Relaxed structures from a DFT study of an O vacancy near the interface of SiO2 on GaN(1-100)

They can include metastable forms and reference structures, such as a clean host or a free molecule. Learned potentials proposed many of the starting structures, and made any amorphous part.

A periodic cell (Ga80H4N80O69Si35, charge +1, net moment 1 μB), relaxed in HSE06:
268
Lattice="12.7344 0 0 0 10.3688 0 -0.7418 0.9081 25.2844" pbc="T T T"
N 10.883 4.715 0.461
Ga 10.894 2.737 0.62
N 4.561 4.838 0.621
Ga 1.384 8.046 0.609
N 1.453 10.036 0.611
Ga 1.394 2.795 0.696
N 7.704 4.612 0.717
N 1.381 4.747 0.68
Ga 10.921 7.949 0.687
Ga 7.729 8.02 0.712
N 10.842 9.899 0.668
Ga 4.583 2.878 0.804
Ga 4.542 8.059 0.815
N 4.613 10.012 0.84
Ga 7.721 2.696 0.948
N 7.689 9.989 0.92
Ga 12.513 0.24 1.509
Ga 12.477 5.428 1.492
N 12.503 2.188 1.587
Ga 9.323 5.366 1.57
Ga 2.959 5.478 1.591
N 9.33 7.314 1.649
N 12.545 7.379 1.604
Ga 9.335 0.214 1.738
Ga 2.978 0.279 1.699
N 2.973 2.23 1.688
N 9.391 2.158 1.739
Ga 6.154 5.423 1.653
N 2.909 7.419 1.679
N 6.148 7.366 1.696
Ga 6.137 0.267 1.846
N 6.101 2.205 1.838
Ga 12.504 2.816 3.424
N 2.964 4.803 3.433
N 9.338 4.768 3.436
N 12.498 4.779 3.364
Ga 12.527 8.002 3.436
N 12.52 9.966 3.388
Ga 2.96 2.846 3.504
Ga 9.361 2.815 3.531
N 6.142 4.795 3.497
Ga 2.933 8.017 3.506
Ga 6.149 7.992 3.53
Ga 9.341 7.966 3.481
N 9.343 9.923 3.54
N 2.958 9.975 3.508
Ga 6.139 2.845 3.609
N 6.141 9.941 3.62
Ga 1.348 5.419 4.338
Ga 1.346 0.239 4.377
Ga 10.955 0.213 4.388
N 1.351 2.195 4.384
N 10.953 2.17 4.417
Ga 4.536 5.433 4.396
Ga 7.756 5.412 4.392
Ga 10.939 5.41 4.351
N 1.35 7.37 4.423
N 4.531 7.378 4.432
N 7.753 7.356 4.433
N 10.95 7.36 4.4
Ga 4.533 0.236 4.463
Ga 7.761 0.217 4.462
N 4.529 2.191 4.46
N 7.764 2.176 4.454
Ga 1.358 2.819 6.215
Ga 10.935 2.81 6.237
N 1.362 4.775 6.191
N 4.546 4.779 6.236
N 7.752 4.767 6.236
N 10.933 4.768 6.205
Ga 10.949 7.992 6.238
N 10.943 9.945 6.235
N 1.361 9.959 6.224
Ga 4.545 2.825 6.27
Ga 7.758 2.812 6.271
Ga 1.364 8.004 6.254
Ga 4.538 8.003 6.269
Ga 7.751 7.993 6.263
N 7.755 9.944 6.289
N 4.543 9.953 6.284
N 2.944 2.179 7.149
Ga 2.943 5.416 7.133
Ga 6.149 5.409 7.133
Ga 9.35 5.398 7.139
Ga 12.52 5.409 7.13
N 6.154 2.174 7.164
N 9.35 2.17 7.185
N 12.515 2.17 7.154
N 9.358 7.349 7.166
N -0.206 7.36 7.213
N 2.945 7.368 7.209
N 6.141 7.359 7.177
Ga 2.943 10.593 7.161
Ga 6.149 10.586 7.17
Ga 9.358 10.582 7.165
Ga 12.519 10.584 7.162
Ga -0.223 2.802 8.971
Ga 2.956 2.817 8.962
Ga 6.157 2.805 8.983
Ga 9.339 2.795 9.016
N -0.208 4.762 8.975
N 2.946 4.776 8.971
N 6.146 4.763 8.973
N 9.348 4.754 8.994
Ga 6.137 7.998 9.007
Ga 9.364 7.986 8.989
N -0.215 9.942 9.005
N 6.151 9.944 9.005
N 9.352 9.936 9.004
N 2.955 9.951 8.993
Ga -0.186 7.998 9.059
Ga 2.948 8.007 9.055
N 1.367 2.16 9.862
N 4.56 2.166 9.868
N 7.734 2.164 9.943
N 10.933 2.154 9.93
Ga 1.369 5.436 9.902
Ga 4.545 5.421 9.862
Ga 7.734 5.382 9.865
Ga 10.952 5.387 9.885
N 7.76 7.332 9.881
Ga 1.377 10.562 9.926
Ga 4.548 10.574 9.906
Ga 7.752 10.579 9.902
Ga 10.931 10.564 9.935
N 10.945 7.337 9.968
N 4.545 7.37 9.982
N 1.391 7.379 10.087
Ga 1.379 2.857 11.63
Ga 4.545 2.83 11.658
N 7.719 4.698 11.734
N 10.963 4.72 11.748
N 1.355 4.824 11.721
N 4.548 4.789 11.671
Ga 7.767 8.01 11.668
N 1.394 9.916 11.747
N 4.533 9.943 11.731
N 7.748 9.94 11.729
Ga 7.695 2.749 11.791
Ga 10.958 2.764 11.756
Ga 4.565 8.012 11.83
Ga 10.948 7.979 11.789
N 10.935 9.912 11.776
Ga 1.404 8.003 12.009
Ga 9.336 5.324 12.431
N 2.948 2.224 12.52
N -0.152 2.117 12.61
N 9.337 2.149 12.636
Ga 2.979 5.406 12.65
Ga 6.117 5.364 12.634
N 9.309 7.228 12.622
N 6.248 7.317 12.624
N 6.083 2.116 12.726
Ga -0.182 10.524 12.682
Ga 6.128 10.526 12.663
Ga 2.958 10.608 12.712
Ga -0.201 5.361 12.754
Ga 9.329 10.51 12.799
N -0.277 7.317 12.937
N 3.093 7.369 13.085
H 9.364 2.432 13.614
Si 0.042 2.738 14.234
Si 2.897 2.866 14.158
O -0.246 4.311 14.234
O 6.011 4.398 14.162
O 2.891 4.451 14.156
O 6.127 9.548 14.204
H 2.877 10.296 14.196
Si 5.753 2.832 14.321
Si 6.352 7.975 14.255
O -0.08 9.632 14.277
Si 9.263 7.265 14.363
Si 12.119 8.155 14.504
O 1.512 2.315 14.784
O 4.274 2.356 14.814
O 9.502 5.659 14.774
O 10.491 8.18 14.797
O 5.186 7.09 14.942
Si 3.611 7.513 14.86
O 7.81 7.651 14.911
O 11.684 1.898 15.074
O 6.661 2.194 15.461
O 3.693 8.95 15.645
O 2.762 6.517 15.796
O -0.086 7.357 15.791
O 10.395 3.659 16.348
O 7.914 4.241 16.35
Si 9.372 4.869 16.269
Si 11.366 2.398 16.57
Si 7.281 2.824 16.803
O 8.287 1.641 17.156
O -0.021 2.91 17.27
Si 3.878 9.204 17.253
O 10.766 1.181 17.429
Si 2.724 6.465 17.431
Si 0.035 7.633 17.398
O 9.606 5.884 17.462
O 0.415 9.193 17.52
O 2.786 10.348 17.599
O 1.185 6.615 17.9
O 3.567 7.755 17.92
O 5.266 9.648 17.977
O 6.375 3.161 18.073
O 3.372 5.144 18.078
Si 9.36 1.184 18.232
O 11.453 7.4 18.284
Si 1.433 10.046 18.433
Si 0.422 2.586 18.794
Si 10.128 6.644 18.794
O 9.012 10.114 18.789
O 0.764 1.027 18.95
O 1.668 3.488 19.125
O 8.922 7.606 19.225
O 4.189 2.919 19.322
Si 3.11 4.105 19.301
O 9.429 2.32 19.377
Si 5.765 2.674 19.488
Si 5.605 9.944 19.564
O 6.053 1.116 19.714
O 1.832 9.096 19.652
O 11.966 3.006 19.778
Si 8.528 9.023 19.87
O 6.915 9.098 20.046
O 10.479 5.71 20.07
Si 10.63 2.45 20.467
O 4.285 9.703 20.489
O 6.398 3.471 20.747
O 3.148 4.795 20.745
Si 2.916 8.864 20.813
O 3.389 7.342 20.88
O 10.936 0.963 20.967
O 8.192 5.348 21.207
O 5.513 5.879 21.226
O 9.396 9.226 21.229
Si 9.786 5.114 21.419
O 10.132 3.538 21.536
Si 3.911 5.977 21.499
Si 6.703 4.83 21.567
O 12.039 9.016 21.784
Si 10.721 9.974 21.813
O 2.045 9.177 22.122
O 10.369 5.77 22.798
Si 0.575 9.308 22.792
O 3.493 5.854 23.068
O 0.314 10.891 23.119
O 6.691 4.7 23.185
O 10.535 10.472 23.326
O 8.207 11.045 23.849
O 2.622 0.889 23.863
O 5.422 11.071 23.905
O 8.268 6.613 23.98
Si 9.87 6.484 24.167
O 5.627 6.834 24.155
O 0.551 8.446 24.151
Si 9.733 1.052 24.314
Si 1.091 1.294 24.274
Si 6.894 5.868 24.277
O 10.067 2.615 24.393
O 0.782 2.855 24.379
Si 4.033 6.638 24.364
O 10.428 7.946 24.409
Si 4.024 1.3 24.514
O 3.47 8.113 24.53
H 7.042 8.737 24.483
Si 6.852 1.171 24.561
O 4.068 2.893 24.551
O 6.941 2.743 24.67
H 0.665 5.989 24.999

A periodic cell (Ga160H8N160O139Si70, charge +2), relaxed in HSE06:
537
Lattice="12.7344 10.3688 0 -12.7344 10.3688 0 -0.7418 0.9081 25.2844" pbc="T T T"
N -1.837 4.713 0.431
N -1.846 15.073 0.463
Ga -1.832 2.741 0.613
N 4.568 4.832 0.629
Ga 1.388 8.036 0.614
N -1.883 9.891 0.644
N -11.282 10.048 0.607
N 1.464 10.024 0.609
Ga -1.833 13.094 0.609
N 4.573 15.195 0.619
Ga 1.392 18.424 0.589
Ga 1.399 2.804 0.708
N -5.018 4.607 0.703
N 1.39 4.752 0.686
Ga -1.806 7.941 0.669
Ga -5.001 8.013 0.699
Ga 7.737 8.016 0.709
N 10.845 9.899 0.681
Ga 1.404 13.152 0.683
N -5.024 14.977 0.716
N 1.391 15.108 0.67
Ga -1.805 18.314 0.675
Ga -8.185 8.05 0.795
Ga 4.548 8.048 0.805
N -8.117 10.006 0.833
N 4.621 10.003 0.835
Ga -8.146 13.246 0.808
Ga 4.592 13.238 0.799
N -5.041 9.982 0.91
N 7.696 9.983 0.92
Ga -5.008 13.06 0.944
Ga 7.729 13.063 0.946
Ga -0.218 0.244 1.511
Ga -3.398 5.364 1.548
Ga -0.255 5.427 1.484
Ga -0.214 10.601 1.495
Ga -0.248 15.794 1.481
N -0.228 2.193 1.592
Ga -6.567 5.418 1.645
Ga 2.966 5.477 1.595
N -3.397 7.311 1.634
N -0.189 7.377 1.603
N -0.222 12.551 1.577
Ga -3.404 15.731 1.566
Ga 2.969 15.844 1.581
N -3.394 17.68 1.644
N -0.177 17.748 1.591
Ga 6.162 5.421 1.652
N -6.581 7.361 1.685
N 2.919 7.416 1.68
N 6.155 7.364 1.694
Ga -9.752 10.648 1.692
Ga -3.39 10.577 1.72
Ga 2.986 10.642 1.694
Ga 9.338 10.584 1.742
N -3.336 12.52 1.732
N 9.398 12.527 1.738
N -9.755 12.599 1.693
N 2.981 12.593 1.685
N 2.915 17.787 1.663
Ga -6.592 10.631 1.837
Ga 6.143 10.631 1.843
N -6.626 12.569 1.837
N 6.11 12.569 1.838
Ga -0.229 2.822 3.427
N -3.388 4.771 3.425
N -0.234 4.783 3.363
N 2.966 4.805 3.439
Ga -0.204 8.003 3.432
N -0.206 9.967 3.379
Ga -0.222 13.185 3.412
N -3.391 15.137 3.434
N -0.227 15.15 3.357
N 2.974 15.173 3.427
Ga -0.2 18.373 3.424
N -0.212 20.338 3.39
Ga -3.368 2.82 3.529
Ga 2.963 2.849 3.507
Ga -9.795 8.017 3.491
Ga -6.58 7.99 3.518
Ga -3.387 7.965 3.467
Ga 2.94 8.019 3.504
Ga 6.155 7.994 3.526
Ga 9.347 7.968 3.475
N -3.384 9.923 3.525
N 9.346 9.925 3.545
N -9.775 9.975 3.501
N 2.969 9.976 3.507
Ga -3.366 13.183 3.522
Ga 2.969 13.216 3.498
N -6.588 15.165 3.498
N 6.152 15.163 3.492
N -6.589 9.94 3.611
N 6.148 9.943 3.621
Ga -6.59 13.214 3.606
Ga 6.147 13.215 3.608
Ga -1.793 5.415 4.35
Ga 1.348 5.424 4.341
Ga -1.788 15.782 4.341
Ga 1.358 15.791 4.329
N -1.779 2.174 4.424
N 1.352 2.2 4.388
Ga -4.969 5.415 4.388
Ga 4.54 5.437 4.395
N -8.199 7.379 4.421
N -4.976 7.358 4.421
N -1.781 7.363 4.394
N 1.355 7.374 4.42
N 4.538 7.382 4.433
N 7.759 7.36 4.431
Ga -11.384 10.613 4.371
Ga -8.198 10.607 4.45
Ga -4.967 10.587 4.445
Ga -1.772 10.584 4.375
Ga 1.354 10.611 4.369
Ga 10.959 10.587 4.388
N -4.964 12.548 4.447
N -1.773 12.543 4.409
N 1.359 12.567 4.378
Ga -4.973 15.784 4.388
Ga 4.548 15.803 4.393
N -1.777 17.732 4.394
N 1.356 17.742 4.413
Ga 4.54 10.609 4.463
Ga 7.765 10.59 4.464
N 7.771 12.549 4.46
N -8.202 12.562 4.458
N 4.537 12.563 4.465
Ga -1.799 2.823 6.242
Ga 1.357 2.829 6.219
N -4.973 4.774 6.236
N -1.802 4.776 6.208
N 1.357 4.784 6.199
N 4.546 4.787 6.236
Ga -1.782 7.999 6.231
Ga 1.369 8.01 6.25
N -11.372 9.966 6.219
N -1.783 9.954 6.222
N 1.372 9.966 6.217
N 10.945 9.953 6.24
Ga -1.791 13.186 6.226
Ga 1.369 13.194 6.208
N -4.98 15.145 6.235
N -1.795 15.145 6.2
N 1.373 15.151 6.185
N 4.562 15.154 6.239
Ga -1.779 18.368 6.231
Ga 1.371 18.379 6.242
Ga -8.191 8.007 6.256
Ga -4.979 7.999 6.25
Ga 4.542 8.01 6.267
Ga 7.754 8 6.259
N -8.194 9.957 6.269
N -4.977 9.951 6.272
N 4.551 9.96 6.29
N 7.758 9.951 6.297
Ga -8.19 13.201 6.265
Ga -4.973 13.188 6.262
Ga 4.554 13.202 6.274
Ga 7.765 13.191 6.276
Ga -0.223 5.419 7.146
Ga 2.942 5.426 7.134
Ga -6.588 10.594 7.146
Ga -3.373 10.592 7.143
Ga -0.205 10.593 7.147
N -0.211 12.549 7.147
N -9.79 12.557 7.148
Ga -6.586 15.787 7.128
Ga -3.379 15.776 7.13
Ga -0.204 15.785 7.119
Ga 2.955 15.792 7.129
Ga 6.166 15.785 7.146
N -0.221 2.182 7.167
Ga -3.381 5.411 7.152
N -6.589 7.366 7.162
N -3.372 7.361 7.157
N -0.202 7.37 7.207
N 2.951 7.378 7.209
N 6.146 7.369 7.179
Ga -9.788 10.602 7.151
Ga 2.948 10.601 7.163
Ga 6.151 10.598 7.173
Ga 9.361 10.595 7.164
N 9.354 12.548 7.202
N -6.579 12.553 7.155
N -3.379 12.551 7.173
N 2.952 12.556 7.151
N 6.164 12.552 7.18
N -3.37 17.73 7.165
N -0.201 17.738 7.205
N 2.949 17.743 7.199
Ga -0.209 20.967 7.153
Ga -0.227 2.833 8.981
N -3.384 4.771 9.005
N -0.23 4.785 8.999
N 2.942 4.789 8.973
Ga -6.594 8.004 8.991
Ga -3.368 8.003 8.978
Ga 6.134 8.001 9.008
N -9.781 9.962 8.982
N -6.597 9.954 8.972
N -3.383 9.957 8.979
N -0.199 9.955 8.986
N 2.962 9.963 9.001
N 6.155 9.951 9.018
N 9.356 9.954 9.023
Ga -9.781 13.2 8.961
Ga -6.583 13.187 8.973
Ga -3.393 13.177 9.002
Ga -0.212 13.182 8.962
Ga 2.964 13.196 8.965
Ga 6.167 13.199 8.999
Ga 9.341 13.194 9.029
N -6.593 15.145 8.971
N -3.383 15.138 8.99
N -0.196 15.144 8.966
N 6.176 15.148 8.996
N 2.96 15.154 8.97
Ga -3.365 18.364 8.984
Ga -0.174 18.372 9.047
Ga 2.956 18.385 9.044
N -0.207 20.321 9.001
Ga -0.183 8.007 9.051
Ga 2.951 8.017 9.055
N 1.363 2.176 9.864
Ga -4.966 5.403 9.934
Ga 4.538 5.43 9.868
Ga 1.361 5.452 9.907
N 7.765 7.342 9.879
N -4.975 7.352 9.858
Ga -11.346 10.583 9.918
Ga -8.186 10.585 9.892
Ga -5.002 10.597 9.851
Ga -1.789 10.583 9.888
Ga 1.379 10.572 9.932
Ga 4.546 10.589 9.916
Ga 7.738 10.607 9.88
Ga 10.962 10.599 9.895
N -8.176 12.548 9.865
N -1.796 12.545 9.915
N 1.372 12.54 9.865
N 4.568 12.545 9.876
N -5.001 12.555 9.928
Ga -5.003 15.753 9.855
Ga -1.77 15.761 9.869
Ga 1.383 15.815 9.897
Ga 4.563 15.801 9.866
N -1.805 2.181 9.965
Ga -1.812 5.413 9.951
N -8.187 7.38 9.966
N -1.786 7.363 9.952
N 4.548 7.381 9.989
N 7.745 12.554 9.984
N -1.782 17.718 9.961
N 1.398 7.395 10.082
N 1.394 17.759 10.079
Ga 1.375 2.882 11.633
Ga -4.971 8.026 11.64
Ga 1.384 13.233 11.636
N 1.352 4.84 11.723
N 4.545 4.798 11.676
Ga 7.768 7.981 11.668
N -11.347 9.933 11.735
N -8.208 9.954 11.711
N -5.022 9.975 11.661
N -1.788 9.95 11.714
N 4.547 9.951 11.744
Ga -1.766 13.14 11.745
Ga -8.196 13.205 11.66
Ga 4.552 13.216 11.666
N -5.019 15.072 11.733
N -1.76 15.099 11.74
N 1.362 15.203 11.715
N 4.565 15.168 11.674
Ga -1.777 2.875 11.781
N -4.945 4.777 11.805
N -1.838 4.803 11.813
Ga -8.162 8.02 11.816
Ga -1.787 7.999 11.771
Ga 4.562 8.015 11.843
N 1.391 9.928 11.759
N 7.761 9.931 11.757
N 10.955 9.912 11.784
Ga -5.055 13.121 11.783
Ga 7.698 13.223 11.825
Ga -1.772 18.327 11.783
Ga 1.403 8.008 12.008
Ga 1.417 18.387 11.998
Ga 9.358 10.643 12.401
Ga -3.393 15.699 12.388
N -9.796 12.599 12.515
N 2.955 12.595 12.523
N -0.168 2.157 12.617
N -6.497 7.33 12.601
N 6.254 7.323 12.629
Ga -3.415 10.559 12.574
N -3.398 12.511 12.62
N -0.156 12.498 12.617
Ga -6.626 15.731 12.646
Ga 2.992 15.78 12.642
N -3.417 17.593 12.617
Ga 2.97 5.415 12.663
N -3.426 7.422 12.651
Ga -6.612 10.523 12.659
Ga -0.201 10.528 12.686
Ga -9.768 10.617 12.701
Ga 2.953 10.615 12.722
Ga 6.113 10.561 12.689
N -6.658 12.489 12.728
N 6.097 12.508 12.732
N 9.341 12.509 12.67
Ga 6.143 15.748 12.652
Ga -0.145 20.947 12.691
Ga -3.399 5.447 12.835
Ga -0.219 5.379 12.758
Ga -0.185 15.75 12.75
N -0.251 7.33 12.906
N -0.277 17.715 12.935
N 3.108 7.376 13.105
N 3.083 17.748 13.055
H -3.372 12.736 13.614
H 9.382 12.769 13.655
O 2.898 14.822 14.146
O 2.885 4.446 14.159
O -6.656 9.525 14.181
O 6.194 9.563 14.21
O -3.6 9.776 14.178
H -9.866 10.29 14.181
H 2.889 10.285 14.205
Si 0.043 13.134 14.236
Si -9.853 13.23 14.159
Si 2.906 13.238 14.163
O -0.218 14.712 14.229
O -6.738 14.763 14.171
O 6 14.776 14.179
Si 0.029 2.769 14.255
O -0.197 4.345 14.253
Si -6.388 7.954 14.251
Si 6.376 7.983 14.257
Si -3.541 8.183 14.255
O -0.253 9.623 14.265
Si -6.998 13.194 14.329
Si 5.766 13.212 14.342
O -0.054 20.044 14.276
Si -3.436 17.646 14.365
Si -0.605 8.085 14.511
Si -0.63 18.582 14.489
O -3.287 5.011 14.604
O -2.278 18.704 14.692
O 1.497 2.303 14.779
O -8.478 12.712 14.808
O 1.512 12.689 14.774
O 4.282 12.725 14.821
O -3.093 16.099 14.842
Si 3.595 17.88 14.83
O -7.573 7.067 14.913
Si 3.631 7.514 14.891
O -4.93 7.594 14.882
O 7.838 7.646 14.899
O -2.15 7.761 14.93
O 5.215 7.111 14.952
O -1.095 1.932 15.058
O -1.074 12.35 15.092
O 6.694 12.527 15.435
O -6.113 12.543 15.478
O -9.061 8.937 15.625
O 0.145 7.398 15.748
O 3.71 8.949 15.683
O 2.704 16.89 15.733
O 2.832 6.485 15.828
O -0.185 17.767 15.791
Si -3.37 4.711 16.186
O -4.678 14.518 16.163
Si -3.28 15.26 16.302
O -2.157 14.159 16.528
Si -1.364 2.29 16.615
O -2.325 3.554 16.614
O -4.822 4.124 16.553
Si -1.286 12.805 16.625
Si -5.376 13.182 16.75
Si 7.251 13.073 16.852
O -4.382 11.988 17.085
Si -8.871 9.152 17.239
O 8.211 11.845 17.202
O 0.044 2.658 17.29
O -3.123 5.889 17.257
Si 3.892 9.191 17.3
O 0.124 13.189 17.283
Si 0.08 7.621 17.365
O 10.739 11.384 17.371
Si 2.685 16.79 17.366
Si -0.016 17.976 17.408
Si 2.756 6.447 17.462
O 0.408 9.192 17.549
O -1.911 11.589 17.463
O -3.288 16.259 17.532
O -9.978 10.277 17.604
O 0.374 19.522 17.608
O 2.792 10.322 17.661
O 1.147 16.947 17.844
O 1.217 6.61 17.919
O -9.164 7.679 17.87
O -7.48 9.61 17.94
O 3.604 7.734 17.952
O 5.276 9.639 18.032
O 3.292 15.43 17.976
O 3.393 5.128 18.116
O 6.228 13.325 18.053
O -6.195 13.618 18.055
O -1.278 7.353 18.164
Si -3.348 11.537 18.204
Si 9.365 11.466 18.226
O -1.336 17.702 18.271
Si -11.283 9.953 18.502
Si 1.43 10.006 18.483
Si -2.63 6.597 18.618
O -3.692 10.086 18.725
Si 0.478 2.465 18.835
Si 0.458 12.903 18.844
Si -2.655 16.977 18.841
O 9.043 10.056 18.867
O 1.735 3.38 19.095
O -3.816 7.578 19.096
O -11.912 11.286 19.114
O 0.787 11.348 19.054
O -8.446 13.264 19.215
Si 3.161 4.032 19.29
O 9.482 12.652 19.314
O 1.68 13.802 19.252
Si 3.07 14.548 19.328
O -3.829 17.937 19.344
O -3.341 12.651 19.376
Si -6.868 13.058 19.421
Si -7.089 9.972 19.499
Si 5.578 9.898 19.635
O -6.557 11.494 19.569
Si 5.746 13.01 19.557
O 4.206 13.448 19.56
O 1.812 9.015 19.672
O -0.801 13.349 19.73
O 1.933 19.318 19.654
O -0.716 2.949 19.786
Si -4.189 8.978 19.785
O -2.286 5.692 19.937
O 5.919 11.45 19.859
Si 8.523 8.999 19.957
O -5.804 9.087 19.983
O 6.911 9.092 20.116
O -2.248 16.028 20.086
Si -2.095 2.449 20.441
O -8.424 9.866 20.436
Si -2.12 12.78 20.444
O 4.268 9.564 20.538
O 2.985 15.476 20.63
O -6.314 13.819 20.74
O 6.565 13.777 20.727
O 3.206 4.651 20.771
Si 2.883 8.755 20.834
O 3.301 7.213 20.874
Si -9.722 8.951 20.85
O -1.79 11.291 20.926
O 10.892 11.348 21.016
O 3.681 17.903 21.11
O -4.534 5.404 21.177
O 5.511 5.851 21.227
O -3.324 9.17 21.156
O -4.532 15.688 21.224
O 5.498 16.102 21.188
Si -2.936 5.152 21.328
O 9.389 9.212 21.314
Si -2.941 15.434 21.434
O -2.603 3.572 21.467
Si 3.905 5.887 21.506
O -2.601 13.856 21.536
Si 6.756 15.153 21.546
Si 3.939 16.395 21.517
Si -6.026 15.176 21.568
O -0.703 8.979 21.787
Si -2.023 9.935 21.773
O -0.673 19.419 21.772
Si -2.012 20.348 21.846
O 2.029 9.098 22.146
O -10.667 9.307 22.096
O -2.356 5.81 22.722
Si 0.559 9.264 22.802
O -2.358 16.093 22.812
Si 0.597 19.737 22.77
O 3.505 5.8 23.084
O -12.429 10.943 23.112
O 0.314 10.852 23.128
O 3.505 16.165 23.073
O 6.75 15.046 23.167
O -6.045 15.057 23.188
O -2.224 10.46 23.278
O 10.561 10.446 23.373
O -4.531 11.038 23.837
O 8.22 11.043 23.852
O -7.314 11.071 23.898
O 5.431 11.059 23.903
O 2.631 11.239 23.853
O -10.117 11.28 23.87
O -4.451 6.615 23.968
O -4.458 16.972 23.977
Si -2.846 6.485 24.119
O -7.096 6.8 24.124
O 0.587 18.858 24.121
O 5.631 6.826 24.154
O 0.533 8.412 24.168
Si -2.857 16.833 24.167
Si -5.818 5.851 24.256
Si -3 11.41 24.287
Si 9.743 11.418 24.326
Si 1.099 11.639 24.267
Si -11.646 11.692 24.276
Si -5.836 16.229 24.274
O -2.655 2.611 24.392
O 0.788 2.883 24.386
Si 4.038 6.617 24.363
O -2.295 7.944 24.389
O -2.662 12.973 24.38
O 0.79 13.201 24.371
Si 4.046 16.979 24.354
O -2.289 18.292 24.407
O -9.25 8.087 24.516
O 3.468 8.089 24.527
H -5.705 8.725 24.47
H 7.049 8.731 24.479
Si -8.707 11.675 24.512
Si 4.031 11.656 24.507
O 4.07 13.249 24.548
Si -5.881 11.535 24.552
Si 6.86 11.532 24.559
O -8.653 13.266 24.555
O -5.786 13.106 24.668
O 6.938 13.103 24.672
H 0.676 5.99 25.003
H 0.677 16.347 24.988
